Calculated properties

DFT (LDA) run on 2H-PbI2 finished: calculated minimum direct band gap = 2.060 eV; vs experiment: band gap 2.32 eV (298 K, direct)
DFT-PBEsol run on ordered Sn0.125Si0.375Ge0.5 (space group P-43m), Ga substituting for Si, 1 in 12 finished: lattice parameter along the a axis = 5.697 Å, average bond length at the dopant site (4 nearest neighbors) = 2.461 Å, ΔV/V (per-atom volumes) = 0.459 %